We ran DFT (PBE) on delta′-NbN and found that its resistivity times mean free path, ρλ (in the basal plane) is 25.57 10⁻¹⁶ Ω m² and its resistivity times mean free path, ρλ (along c) is 16.99 10⁻¹⁶ Ω m².

When D022 TaAl3 (I4/mmm) is calculated with DFT (PBE), the resistivity times mean free path, ρλ (in the basal plane) is 56.85 10⁻¹⁶ Ω m² and the resistivity times mean free path, ρλ (along c) is 40.83 10⁻¹⁶ Ω m².

We ran DFT (PBEsol) on TaRuRhAl (P4mm) (on the lattice of TaRuCoAl) and found that its resistivity times mean free path, ρλ (in the basal plane) is 6.692 10⁻¹⁶ Ω m² and its resistivity times mean free path, ρλ (along c) is 48.88 10⁻¹⁶ Ω m².

We ran DFT (PBE) on MoIr (R-3m) and found that its resistivity times mean free path, ρλ (in the basal plane) is 4.867 10⁻¹⁶ Ω m² and its resistivity times mean free path, ρλ (along c) is 7.150 10⁻¹⁶ Ω m².